monoclinic Li2Ca2NdYF12 [C2] by r2SCAN0 → density 4.01 g/cm³, energy above competing phases 62 meV/atom
monoclinic CsCr3H10 [C2/m] by r2SCAN meta-GGA → density 2.72 g/cm³, cohesive energy 2.49 eV/atom
orthorhombic CuAuGeSe3 [Pna21] by r2SCAN+rVV10 → density 6.88 g/cm³, energy above competing phases 59 meV/atom, cohesive energy 3.54 eV/atom
CrIr [P4/mmm] by r2SCAN meta-GGA → density 14.90 g/cm³, cohesive energy 5.55 eV/atom, states at Fermi level 1.307 per eV per atom
Zn3Be2O5 [P3] by r2SCAN meta-GGA → density 5.01 g/cm³, energy above competing phases 54 meV/atom, cohesive energy 4.74 eV/atom
orthorhombic La2V2Ge3 [Cmcm] by r2SCAN meta-GGA → density 6.53 g/cm³, energy above competing phases 108 meV/atom, cohesive energy 4.73 eV/atom, states at Fermi level 0.58 per eV per atom
monoclinic ErHfZnSi2 [C2/m] by r2SCAN meta-GGA → density 8.65 g/cm³, energy above competing phases 53 meV/atom, states at Fermi level 0.40 per eV per atom
triclinic Ag5SbPON [P-1] by r2SCAN+rVV10 → density 7.57 g/cm³, energy above competing phases 70 meV/atom, cohesive energy 3.69 eV/atom, states at Fermi level 0.19 per eV per atom
monoclinic In2Ge3N4 [P21/m] by r2SCAN meta-GGA → density 6.05 g/cm³, energy above competing phases 32 meV/atom, cohesive energy 4.05 eV/atom, states at Fermi level 0.11 per eV per atom
orthorhombic CrVF7 [Imma] by r2SCAN+U+rVV10 → density 3.31 g/cm³, energy above competing phases 16 meV/atom
Au2AgGa [Pmc21] by DFT (PBEsol) → density 13.79 g/cm³, states at Fermi level 0.25 per eV per atom
Ti8Si [P-3m1] by r2SCAN meta-GGA → density 4.63 g/cm³, energy above competing phases 32 meV/atom, cohesive energy 4.89 eV/atom, states at Fermi level 0.57 per eV per atom
ScRuGa2 [Fm-3m] by r2SCAN meta-GGA → density 7.76 g/cm³, cohesive energy 4.56 eV/atom, states at Fermi level 0.412 per eV per atom
monoclinic MgHfMn2 [Cm] by r2SCAN meta-GGA → density 7.23 g/cm³, energy above competing phases 82 meV/atom, cohesive energy 3.69 eV/atom, states at Fermi level 0.55 per eV per atom
orthorhombic Cu2RuO4 [Imm2] by r2SCAN meta-GGA → density 6.55 g/cm³, energy above competing phases 73 meV/atom, cohesive energy 4.51 eV/atom, states at Fermi level 0.35 per eV per atom
orthorhombic Au2S [Cmce], spin-unpolarized by r2SCAN+rVV10 → density 10.15 g/cm³, cohesive energy 3.60 eV/atom [measured: Au2S (cubic, Pn-3m): density = 11 g/cm³ (298 K)]
orthorhombic TiRu2P3 [Pnma], spin-unpolarized by r2SCAN+rVV10 → density 6.79 g/cm³, cohesive energy 5.63 eV/atom, states at Fermi level 0.496 per eV per atom
monoclinic Zn2AuSbO6 [P21/c] by r2SCAN+rVV10 → density 7.85 g/cm³, energy above competing phases 54 meV/atom, cohesive energy 3.97 eV/atom
cubic Co3Ni24Ge5 [Pm-3m] by r2SCAN meta-GGA → density 9.28 g/cm³, energy above competing phases 33 meV/atom, cohesive energy 4.66 eV/atom, states at Fermi level 0.81 per eV per atom
trigonal NaMnNbO3 [P3m1] by r2SCAN+U → density 5.29 g/cm³, energy above competing phases 76 meV/atom
Ta3Mo3C [P21/m] by r2SCAN meta-GGA → density 13.12 g/cm³, energy above competing phases 75 meV/atom, cohesive energy 7.21 eV/atom, states at Fermi level 0.42 per eV per atom
orthorhombic ZnP [Pbca], spin-unpolarized by r2SCAN+rVV10 → density 4.71 g/cm³, cohesive energy 2.86 eV/atom
hexagonal Zn3WO5 [P-62m] by r2SCAN meta-GGA → density 6.85 g/cm³, energy above competing phases 294 meV/atom, cohesive energy 4.46 eV/atom, states at Fermi level 0.11 per eV per atom
LiCr2AlSi2 [P4mm] by r2SCAN meta-GGA → density 3.60 g/cm³, energy above competing phases 165 meV/atom, cohesive energy 3.67 eV/atom, states at Fermi level 0.44 per eV per atom